Crystal, System, Functional, Remark, "Infrared intensity lost (per cell, as that of one line of the same height) [km/mol]"
OH-terminated amorphous SiO₂ (4.1 OH nm⁻²), "loss peak (mostly the C-H stretch of CH bonded to two C and Ru) in the infrared difference spectrum (after less before, reacting groups only, field normal to the surface, 20 cm-1 line width) of the step O-H* + O-Ru(EtCp)* → (O)2Ru* + EtCpH (earlier: Ru(EtCp)(dmpd) binds at O-H and loses dmpd as Hdmpd; dmpd = 2,4-dimethylpentadienyl), computational cell 1.5 nm² in area", r2SCAN+rVV10, "not checked against measurements; one small patch, and a learned potential made the glass; the product may have lower forms", 3.2